{"compound": "a-InGaZnO4 terminated by OH at an areal density of 6.9 nm⁻²", "system": "gain peak (mostly the O-H stretch of OH bonded to two Zn) in the infrared difference spectrum (after less before, reacting groups only, field normal to the surface, 20 cm-1 line width) of the step O-H* + O-AlMe2* → (O)2AlMe* + CH4 (earlier: AlMe3 monomer binds at O-H and loses Me as CH4), computational cell 1.2 nm² in area", "method": "r2SCAN+rVV10", "remark": "not checked against measurements; one small patch, and a learned potential made the glass; noisy force constants; the product may have lower forms", "infrared intensity gained (per cell, as that of one line of the same height) [km/mol]": 15}
{"compound": "(0001)-oriented α-Al2O3 with a hydroxylated surface (15.3 bridging OH sites/nm²)", "system": "gain peak (mostly the symmetric C-H stretch of CH2 bonded to C and Si) in the infrared difference spectrum (after less before, reacting groups only, field normal to the surface, 20 cm-1 line width) of the step O-H* + Si(nPr)Cl3 → O-Si(nPr)Cl2* + HCl, computational cell 1.4 nm² in area", "method": "r2SCAN+rVV10", "remark": "not checked against measurements; the product may have lower forms", "infrared intensity gained (per cell, as that of one line of the same height) [km/mol]": 4.5}
{"compound": "Q³ α-cristobalite SiO2(101) surface (4.9 SiOH nm⁻²)", "system": "gain peak (mostly the Si-O stretch of O bonded to Mo and Si) in the infrared difference spectrum (after less before, reacting groups only, field normal to the surface, 20 cm-1 line width) of the step O-Mo(NMe2)3* → O-MoH(NMe2)2* + MeN=CH2 (earlier: Mo(NMe2)4 binds at O-H and loses NMe2 as HNMe2), computational cell 1.6 nm² in area", "method": "r2SCAN+rVV10", "remark": "not checked against measurements; the product may have lower forms", "infrared intensity gained (per cell, as that of one line of the same height) [km/mol]": 350}
{"compound": "(2×1) reconstruction of clean Si(001)", "system": "gain peak (mostly the scissor of PH2 bonded to Si) in the infrared difference spectrum (after less before, reacting groups only, field normal to the surface, 20 cm-1 line width) of the step PH3(g) → PH2* + H* (at the two atoms of one dimer (bare Si and bare Ge)), computational cell 2.4 nm² in area", "method": "r2SCAN+rVV10", "remark": "not checked against measurements; the product may have lower forms", "infrared intensity gained (per cell, as that of one line of the same height) [km/mol]": 2.1}